Calculated properties

Within LAK on r2SCAN geometries, an O atom (bonded to 3 Ga; 2.76 Å from the defect) at interstitial H (charge -1; as a hydroxyl; nearest metals Zn at 2.3 Å, Zn at 2.4 Å, Ga at 2.7 Å, Zn at 2.7 Å and Ga at 2.7 Å) in amorphous mixed oxide of indium, gallium and zinc in the atomic proportions 2:2:1 (remark: such values missed their lab check; a learned potential made the glass; the structure isn't a minimum in HSE06; metals trap two of the electrons, and in HSE06 such forms are almost never as stable as charge +1) is found to have a NQCC C_Q for ¹⁷O of 4.43 MHz.

Within r2SCAN meta-GGA, an O atom (bonded to 1 In, 1 Ga and 1 Zn at 1.85 to 2.09 Å) in a-InGaZnO₄ at a low density of 5.53 g/cm³ (defect-free, quenched sample 2) (remark: such values missed their lab check; a learned potential made the glass) is found to have a NQCC C_Q for ¹⁷O of 4.31 MHz and a quadrupole asymmetry parameter η of 0.65.

An O atom (bonded to 3 In and 1 Zn; 3.52 Å from the defect) at an O vacancy (charge +2; the missing O was bonded to 4 In; nearest metals In at 2.1 Å, In at 2.3 Å, In at 2.6 Å, In at 2.7 Å and Zn at 3.0 Å) in amorphous In-Zn oxide (In:Zn = 1:1) was studied in LAK on r2SCAN geometries (remark: such values missed their lab check; a learned potential made the glass; includes a lasting rearrangement of the glass), where its NQCC C_Q for ¹⁷O equals -2.29 MHz.

An O atom (bonded to 2 In and 1 Ga; 3.77 Å from the defect) at an O vacancy (charge 0; the missing O was bonded to 3 In; nearest metals In at 1.9 Å, In at 1.9 Å, In at 2.0 Å, Ga at 3.5 Å and In at 3.8 Å) in amorphous mixed oxide of indium, gallium and zinc in the atomic proportions 3:1:1 was studied in HSE06 on r2SCAN geometries (remark: such values missed their lab check; a learned potential made the glass), where its NQCC C_Q for ¹⁷O equals 5.57 MHz.

An O atom (bonded to 1 In and 3 Zn; 3.29 Å from the defect) at an O vacancy holding two H (charge +2; as one H on metal and a hydroxyl; the missing O was bonded to 1 In, 1 Ga and 1 Zn; nearest metals Ga at 2.1 Å, Zn at 2.5 Å, In at 2.7 Å, Zn at 3.3 Å and Ga at 3.5 Å) in amorphous In-Ga-Zn oxide (In:Ga:Zn = 1:3:6) was studied in LAK on r2SCAN geometries (remark: such values missed their lab check; a learned potential made the glass), where its NQCC C_Q for ¹⁷O equals 2.26 MHz.

An O atom (bonded to 3 In and 1 Zn; 3.58 Å from the defect) at an O vacancy holding one H (charge -1; as H on metal; the missing O was bonded to 3 In and 1 Zn; nearest metals Zn at 1.7 Å, In at 2.1 Å, In at 2.4 Å, In at 2.5 Å and In at 3.5 Å) in amorphous mixed oxide of indium, gallium and zinc in the atomic proportions 3:1:2 was studied in HSE06 on r2SCAN geometries (remark: such values missed their lab check; a learned potential made the glass; it may ionize in a larger cell; metals trap two of the electrons, and in HSE06 such forms are almost never as stable as charge +1; the sign means little, as η is near 1), where its NQCC C_Q for ¹⁷O equals -1.26 MHz.

An O atom (neighbours Ga at 1.91 Å (which has 5 O), Ga at 1.92 Å (5 O), In at 2.13 Å (5 O); H at 2.28 Å; 2.28 Å from the defect) at interstitial H (charge -1; as H on metal; nearest metals In at 1.7 Å, Ga at 2.3 Å, In at 3.0 Å, Ga at 3.2 Å and Ga at 3.2 Å) in amorphous In-Ga oxide (In:Ga = 3:1) was studied in HSE06 on r2SCAN geometries (remark: such values missed their lab check; a learned potential made the glass; the structure isn't a minimum in HSE06; usually not the lowest form at this charge; includes a lasting rearrangement of the glass), where its NQCC C_Q for ¹⁷O equals 6.54 MHz and its quadrupole asymmetry parameter η equals 0.28.

An O atom (bonded to 4 In at 2.16 to 2.29 Å) in amorphous InZnO_x (In/Zn = 5/1) (defect-free, quenched sample 2) was studied in LAK on r2SCAN geometries (remark: such values missed their lab check; a learned potential made the glass; the sign means little, as η is near 1), where its NQCC C_Q for ¹⁷O equals -1.31 MHz.

Within r2SCAN with semicore states, an O atom (bonded to 1 In and 3 Zn at 1.91 to 2.19 Å) in amorphous In-Ga-Zn oxide (In:Ga:Zn = 2:1:1) (defect-free, quenched sample 7) (remark: such values missed their lab check; a learned potential made the glass) is found to have a NQCC C_Q for ¹⁷O of 3.29 MHz.

Within r2SCAN meta-GGA, an O atom (bonded to 3 In and 1 Zn; 3.44 Å from the defect) at interstitial H (charge -1; as a hydroxyl; nearest metals In at 2.5 Å, Zn at 2.6 Å, In at 2.7 Å, In at 2.7 Å and In at 3.0 Å) in amorphous mixed oxide of indium, gallium and zinc in the atomic proportions 4:1:1 (remark: such values missed their lab check; a learned potential made the glass; it may ionize in a larger cell; metals trap two of the electrons, and in HSE06 such forms are almost never as stable as charge +1) is found to have a NQCC C_Q for ¹⁷O of 2.65 MHz and a quadrupole asymmetry parameter η of 0.67.

An O atom (bonded to 1 In and 2 Ga at 1.84 to 2.43 Å) in amorphous InGaO_x (In/Ga = 1/1) (defect-free, quenched sample 4) was studied in LAK on r2SCAN geometries (remark: such values missed their lab check; a learned potential made the glass), where its NQCC C_Q for ¹⁷O equals 4.80 MHz.

Within HSE06 on r2SCAN geometries, an O atom (bonded to 3 In and 1 Zn at 1.94 to 2.28 Å) in amorphous mixed oxide of indium, gallium and zinc in the atomic proportions 4:2:3 (defect-free, quenched sample 3) (remark: such values missed their lab check; a learned potential made the glass) is found to have a NQCC C_Q for ¹⁷O of -1.39 MHz.

An O atom (bonded to 1 In and 2 Ga; 3.37 Å from the defect) at an O vacancy (charge +2; the missing O was bonded to 2 Ga and 1 Zn; nearest metals Zn at 1.6 Å, Ga at 2.4 Å, Ga at 2.7 Å, Zn at 3.5 Å and Ga at 3.5 Å) in amorphous mixed oxide of indium, gallium and zinc in the atomic proportions 2:3:1 was studied in HSE06 on r2SCAN geometries (remark: such values missed their lab check; a learned potential made the glass), where its NQCC C_Q for ¹⁷O equals 4.48 MHz.

An O atom (bonded to 3 Ga; 3.56 Å from the defect) at interstitial H (charge +1; as a hydroxyl; nearest metals Ga at 2.3 Å, Ga at 2.3 Å, Ga at 2.8 Å, Ga at 2.8 Å and Ga at 3.2 Å) in am-Ga₂O₃ was studied in HSE06 on r2SCAN geometries (remark: such values missed their lab check; a learned potential made the glass), where its NQCC C_Q for ¹⁷O equals 5.41 MHz.

Within HSE06 on r2SCAN geometries, an O atom (bonded to 3 In at 2.05 to 2.19 Å) in amorphous In2O3 (defect-free, quenched sample 2) (remark: such values missed their lab check; a learned potential made the glass) is found to have a NQCC C_Q for ¹⁷O of 3.24 MHz.

An O atom (bonded to 1 In and 2 Ga at 1.84 to 2.19 Å) in amorphous In-Ga oxide (In:Ga = 1:2) (defect-free, quenched sample 2) was studied in LAK on r2SCAN geometries (remark: such values missed their lab check; a learned potential made the glass), where its NQCC C_Q for ¹⁷O equals 4.69 MHz.

Within LAK on r2SCAN geometries, an O atom (bonded to 2 In and 1 Ga; 2.83 Å from the defect) (the higher in coupling of 2 such) at an O vacancy (charge 0; the missing O was bonded to 3 In and 1 Ga; nearest metals In at 1.7 Å, In at 2.0 Å, Ga at 2.2 Å, In at 2.7 Å and Ga at 3.3 Å) in amorphous InGaO_x (In/Ga = 2/1) (remark: such values missed their lab check; a learned potential made the glass; includes a lasting rearrangement of the glass) is found to have a NQCC C_Q for ¹⁷O of 4.83 MHz.

Within LAK on r2SCAN geometries, an O atom (bonded to 1 Ga and 3 Zn; 3.46 Å from the defect) at an O vacancy holding one H (charge -1; as H on metal; the missing O was bonded to 4 Zn; nearest metals Zn at 1.5 Å, Zn at 1.7 Å, In at 2.1 Å, Zn at 2.7 Å and Zn at 3.3 Å) in amorphous mixed oxide of indium, gallium and zinc in the atomic proportions 1:1:4 (remark: such values missed their lab check; a learned potential made the glass; it may ionize in a larger cell; metals trap two of the electrons, and in HSE06 such forms are almost never as stable as charge +1) is found to have a NQCC C_Q for ¹⁷O of 2.19 MHz.

An O atom (bonded to 2 In, 1 Ga and 1 Zn; 3.53 Å from the defect) at interstitial H (charge +1; as a hydroxyl; nearest metals Ga at 2.4 Å, In at 2.6 Å, In at 2.9 Å, In at 3.1 Å and In at 3.3 Å) in amorphous mixed oxide of indium, gallium and zinc in the atomic proportions 10:1:1 was studied in HSE06 on r2SCAN geometries (remark: such values missed their lab check; a learned potential made the glass; includes a lasting rearrangement of the glass), where its NQCC C_Q for ¹⁷O equals 2.75 MHz.

Within r2SCAN meta-GGA, an O atom (bonded to 4 In at 2.15 to 2.23 Å) in amorphous mixed oxide of indium, gallium and zinc in the atomic proportions 5:1:6 (defect-free, quenched sample 2) (remark: such values missed their lab check; a learned potential made the glass; the sign means little, as η is near 1) is found to have a NQCC C_Q for ¹⁷O of 1.36 MHz and a quadrupole asymmetry parameter η of 0.99.

An O atom (bonded to 3 Ga; 2.89 Å from the defect) at an O vacancy holding one H (charge -1; as H on metal; the missing O was bonded to 1 In, 2 Ga and 1 Zn; nearest metals Ga at 1.6 Å, In at 1.8 Å, Ga at 2.1 Å, Zn at 2.6 Å and Zn at 3.6 Å) in amorphous In-Ga-Zn oxide (In:Ga:Zn = 1:2:1) was studied in r2SCAN meta-GGA (remark: such values missed their lab check; a learned potential made the glass; metals trap two of the electrons, and in HSE06 such forms are almost never as stable as charge +1), where its NQCC C_Q for ¹⁷O equals 5.67 MHz and its quadrupole asymmetry parameter η equals 0.48.

Within LAK on r2SCAN geometries, an O atom (bonded to 2 In, 1 Ga and 1 Zn; 3.26 Å from the defect) at an O vacancy holding one H (charge +1; as H on metal; the missing O was bonded to 3 In and 1 Ga; nearest metals Ga at 2.1 Å, In at 2.2 Å, In at 2.3 Å, In at 2.6 Å and Zn at 3.6 Å) in amorphous mixed oxide of indium, gallium and zinc in the atomic proportions 3:2:1 (remark: such values missed their lab check; a learned potential made the glass) is found to have a NQCC C_Q for ¹⁷O of -3.46 MHz.

Within LAK on r2SCAN geometries, an O atom (bonded to 1 In, 1 Ga and 2 Zn; 3.04 Å from the defect) at an O vacancy (charge 0; the missing O was bonded to 1 In, 2 Ga and 1 Zn; nearest metals Ga at 1.5 Å, In at 1.9 Å, Zn at 2.0 Å, Ga at 2.4 Å and In at 3.2 Å) in amorphous mixed oxide of indium, gallium and zinc in the atomic proportions 2:1:3 (remark: such values missed their lab check; a learned potential made the glass) is found to have a NQCC C_Q for ¹⁷O of -1.39 MHz.